Computed values

Compound, System, Method, Remark, Result
beta-Ga2O3 (C2/m) containing 3.2×10²¹ vanadium atoms per cubic centimeter in place of 8.33% of its gallium atoms, "dopants: neutral and periodic, site neighbors: 6 O, lattice: undoped r2SCAN, SOC: off", HSE06 on r2SCAN geometries, not checked against measurements; other states lie between the host-like edges, "calculated bandgap shift upon doping, measured between the host-like band edges 0.248 eV; calculated E_LUMO − E_HOMO of the doped cell over the sampled k-points 2.664 eV"
Zn2SnO4 (P4122) with Sb on 3.12% of the Zn sites (7.7×10²⁰ cm⁻³), "periodic array of neutral dopants, site beside 4 O, at the undoped r2SCAN lattice, site symmetry 2, no spin-orbit coupling", TASK on r2SCAN geometries, the same calculation in HSE06 missed its lab check, "calculated bandgap shift upon doping, measured between the host-like band edges 0.224 eV"
V-doped 3C-SiC (F-43m) with 6.25% of the Si sites substituted (3.0×10²¹ cm⁻³), "periodically repeated neutral impurity with -42m point symmetry, at the pure host's r2SCAN lattice constants, SOC not included", HSE06 on r2SCAN geometries, "not checked against measurements; another form is close in energy, and other methods may prefer it; other states lie between the host-like edges", "calculated bandgap shift upon doping, measured between the host-like band edges 0.230 eV; calculated E_LUMO − E_HOMO of the doped cell over the sampled k-points 1.719 eV"
Zn2SnO4 (P4122) with H on 3.12% of the O sites (1.5×10²¹ cm⁻³), "periodic array of neutral dopants, site beside 3 Zn and 1 Sn, at the undoped r2SCAN lattice, site symmetry 1, no spin-orbit coupling", LAK on r2SCAN geometries, the same calculation in HSE06 missed its lab check, "calculated bandgap shift upon doping, measured between the host-like band edges 0.271 eV"
GaSb (F-43m) at a substitutional Be doping level of 2.7×10²⁰ cm⁻³ (Ga-site dopant fraction x = 1.56%), "neutral dopants in a periodic supercell, lattice constants fixed at the undoped r2SCAN+rVV10 values, without SOC", TASK on r2SCAN geometries, the same calculation in HSE06 missed its lab check, "calculated bandgap shift upon doping, measured between the host-like band edges 0.003 eV"
"2H-MoSe2:O (P63/mmc, 6.25% Se-site substitution, [O] = 2.0×10²¹ cm⁻³)", "ordered uncharged dopants in a bulk layered crystal, r2SCAN+rVV10-optimized lattice of the undoped material, spin-orbit effects ignored", r2SCAN on r2SCAN+rVV10 geometries, the same calculation in HSE06 missed its lab check; other states lie between the host-like edges, "calculated bandgap shift upon doping, measured between the host-like band edges -0.054 eV"
InSb (F-43m) with Ge on 6.25% of the Sb sites (9.0×10²⁰ cm⁻³), "periodic array of neutral dopants, at the undoped r2SCAN+rVV10 lattice, no spin-orbit coupling", HSE06 on r2SCAN geometries, this method missed its lab check, "calculated bandgap shift upon doping, measured between the host-like band edges -0.088 eV"
bulk ZnTe (F-43m) in which Al substitutes for 6.25% of the Zn (N_Al = 1.1×10²¹ cm⁻³), "neutral dopants in a periodic supercell, lattice constants fixed at the undoped r2SCAN+rVV10 values, without SOC", HSE06 on r2SCAN geometries, this method missed its lab check, "calculated bandgap shift upon doping, measured between the host-like band edges -0.050 eV"
ZnS in the cubic F-43m structure with 1.56% of the S atoms replaced by Cl (4.0×10²⁰ cm⁻³), "non-SOC calculation, ordered array of neutral impurities, host at its undoped r2SCAN lattice constants", LAK on r2SCAN geometries, the same calculation in HSE06 missed its lab check, "calculated bandgap shift upon doping, measured between the host-like band edges -0.036 eV"
MgZnO2 (Pmc21) with 6.25% of the Mg sites occupied by Ga (1.3×10²¹ cm⁻³), "neutral dopants arranged periodically in an ordered alloy, fixed undoped r2SCAN cell, without spin-orbit interaction", DFT (r2SCAN), the same calculation in HSE06 missed its lab check, "calculated bandgap shift upon doping, measured between the host-like band edges -0.131 eV"
"α-Ga2O3:Al (R-3c) with Al_Ga on 6.25% of Ga sites, 2.6×10²¹ cm⁻³", "non-SOC calculation, ordered array of neutral impurities, host at its undoped r2SCAN lattice constants", LAK on r2SCAN geometries, the same calculation in HSE06 missed its lab check, "calculated bandgap shift upon doping, measured between the host-like band edges 0.059 eV"
2H-phase MoTe2 (P63/mmc) with 4.17% Hf-for-Mo substitution (dopant concentration 5.4×10²⁰ cm⁻³), "bulk layered crystal, periodic neutral dopants, undoped r2SCAN+rVV10 lattice, site symmetry mm2, no SOC", LAK on r2SCAN+rVV10 geometries, "not checked against measurements; another form is close in energy, and other methods may prefer it; other states lie between the host-like edges", "calculated bandgap shift upon doping, measured between the host-like band edges -0.050 eV"